r2SCAN run on Rb2FeSe2O6 in R-3m, no. 166, Fe_Se⁰, calculated in a cell of 44 atoms finished: net spin magnetisation per cell = 22 Bohr magnetons, largest on-site spin moment = 3.748 Bohr magnetons
PBEsol run on ordered InP0.25As0.25Sb0.5 in I-42m, no. 121, v_Sb⁰, calculated in a cell of 32 atoms (remark: doubtful) finished: net spin magnetisation per cell = 0.211 Bohr magnetons, largest on-site spin moment = 0.010 Bohr magnetons
r2SCAN run on In5GaP6 in Cm, no. 8, v_In⁰ (site 4 of 5), calculated in a cell of 36 atoms (remark: doubtful: the moment doesn't fit the electron count, so bands are partly filled on this k-mesh) finished: net spin magnetisation per cell = 2.222 Bohr magnetons, largest on-site spin moment = 0.464 Bohr magnetons
r2SCAN+D3(BJ) run on NbSe2ICl in P-1, no. 2, v_Cl⁰, calculated in a cell of 30 atoms finished: net spin magnetisation per cell = 1 Bohr magnetons, largest on-site spin moment = 0.714 Bohr magnetons
PBEsol run on Ca2Nb2O7 in C2/m, Bi substituting for Ca, 1 in 6 finished: net spin magnetisation per cell = 1 Bohr magnetons
PBEsol run on ordered Sr0.5Ca0.5Ga2O4 in Imm2, no. 44, Sr_Ga⁰, calculated in a cell of 28 atoms finished: net spin magnetisation per cell = 1 Bohr magnetons, largest on-site spin moment = 0.220 Bohr magnetons
BEEF-vdW run on ordered In0.75Al0.25As in Cm, no. 8, Fe_Al (site 2 of 2), substitution level 1/6 finished: net spin magnetisation per cell = 5.002 Bohr magnetons, largest on-site spin moment = 3.441 Bohr magnetons
r2SCAN+rVV10 run on Li2MgCoF6 in R3, Pb substituting for Li (6-fold site), 1 in 8 finished: net spin magnetisation per cell = 11 Bohr magnetons, largest on-site spin moment = 2.556 Bohr magnetons
SOGGA run on TaV2MoO6 in P1, no. 1, N_O (site 2 of 2), substitution level 1/18 (remark: doubtful) finished: net spin magnetisation per cell = 8.001 Bohr magnetons, largest on-site spin moment = 1.975 Bohr magnetons
mBEEF run on Ti3NbN4 in Pm-3m, no. 221, Fe_Ti, substitution level 1/12 (remark: doubtful) finished: net spin magnetisation per cell = 3.305 Bohr magnetons
PBEsol run on cubic BZO in Pm-3m, no. 221, Zn_Zr, substitution level 1/8 (remark: doubtful) finished: net spin magnetisation per cell = 1.381 Bohr magnetons, largest on-site spin moment = 0.152 Bohr magnetons
HSE06 run on cubic cadmium(II) selenide in F-43m, no. 216, Ru_Cd, substitution level 1/16 finished: net spin magnetisation per cell = 2 Bohr magnetons, largest on-site spin moment = 1.523 Bohr magnetons
r2SCAN+D3(BJ) run on Cd2Zn2SSe3 in R3m, As substituting for Se (next to 4 Zn), 1 in 12 (remark: doubtful: the moment doesn't fit the electron count, so bands are partly filled on this k-mesh) finished: net spin magnetisation per cell = 0.556 Bohr magnetons, largest on-site spin moment = 0.123 Bohr magnetons
r2SCAN+D3(BJ) run on gamma-calcium sulphate in P6422, no. 181, Ta_S, substitution level 1/6 finished: net spin magnetisation per cell = 1 Bohr magnetons, largest on-site spin moment = 0.169 Bohr magnetons
r2SCAN run on Fr5AgSb2 in R-3m, no. 166, Sn_Sb, substitution level 1/8 finished: net spin magnetisation per cell = 1 Bohr magnetons, largest on-site spin moment = 0.247 Bohr magnetons
r2SCAN run on Ruddlesden-Popper Sr3Mn2O7, v_Sr⁰ (9-fold site), calculated in a cell of 48 atoms (remark: not the ground state) finished: net spin magnetisation per cell = 25.97 Bohr magnetons, largest on-site spin moment = 2.532 Bohr magnetons